Calculated properties

Formula & Symmetry & System & Method & Remark & Result \\
\hline
triclinic C$_{32}$H$_{30}$O$_8$S$_2$ & P-1 & at p = 2 GPa & HSE06+D3(BJ) & doubtful & hole eff. mass (directional harmonic avg.) 5.858 m_e \\
triclinic F$_6$FeGe$_2$ & P-1 & -2% (001) biaxial strain & r2SCAN+rVV10 & - & longest Fe bond length in the first coordination shell 2.081 Å \\
tetragonal InNb$_2$Ti & P4$_2$/mmc & - & HISS & without LO-TO splitting & highest phonon wavenumber at q = 0 (without LO–TO splitting) 313 cm⁻¹ \\
orthorhombic AgAlCuNi & Pmmm & +2% (001) biaxial strain & r²SCAN & - & a-axis length 3.588 Å; b 3.858 Å; c lattice constant 3.861 Å; density 7.987 g/cc; average nearest-neighbor distance 2.634 Å; d$_{min}$(Ni–first shell) 2.634 Å \\